First-principles data

| compound | symmetry | case | functional | remark | VBM depth below vacuum [eV] |
|---|---|---|---|---|---|
| GeBiInTe4 | - | 2D form, at an in-plane biaxial strain of +1% | r²SCAN+rVV10 | doubtful | 5.2 |
| anhydrite (CaSO4) | #63 | (001)-oriented surface, thickness t = 14.0 Å | LDA | - | 7.4 |
| ordered GaSe0.5S0.5 | #164 | 2D form, 2-layer stack | vdW-DF2 | - | 5.8 |
| GeSi2(001) surface | #12 | slab thickness 19.2 Å, H-passivated | HSE06@PBE | - | 4.8 |
| Na3BiO4(100) surface | #121 | thickness t = 5.2 Å | r²SCAN | - | 6.1 |
| HfSnO4(100) surface | #12 | thickness t = 15.8 Å | r²SCAN | - | 6.2 |
| MgZnO2 | R-3m | (10-10) surface, 3.5 Å film | GGA-PBE | - | 5.5 |
| Ge-IV(110) surface | - | slab thickness 4.9 Å, H-passivated | BLYP | - | 4.6 |
| Mg2SnZnO4(110) surface | #107 | thickness t = 8.7 Å | GGA-PBEsol | - | 5.0 |
| orthorhombic-I HfO2(001) surface | - | thickness t = 15.1 Å | HSE06@PBE | - | 8.4 |
| NbVO5(010) surface | #8 | thickness t = 5.5 Å | HSE | - | 7.6 |
| B2AlP2As | P3m1 | (11-20) surface, 3.5 Å film | GGA-PBE | - | 5.6 |
| Mg2SnBr6 | #12 | 2D form, 2-layer stack | PBEsol+D3 | - | 6.3 |
| HfSSe | - | 2D form | GGA-PBEsol | - | 5.7 |
| ordered Si0.75Ge0.25(010) surface | #9 | slab thickness 10.0 Å, H-passivated | revPBE | - | 4.1 |
| KBiS2 | R-3m | (10-10) surface, 7.2 Å film | GGA-PBE | - | 4.4 |